Calculated properties

a free-standing (111) film of 3 cation layers cut from polar orthorhombic (Pca21) HfO2, polar axis c, with 4 H2O taken up on each face per 45 Å² cell by LDA on r²SCAN+rVV10 geometries (remark: not checked against measurements; includes the effect of the field from its faces' net charge) → surface excess energy per unit area relative to the parent crystal and gaseous H2O at 0 K, averaged over both sides -0.668 J/m2, E_form from bulk monoclinic P21/c and free molecular H2O at 0 K -263.4 meV per cation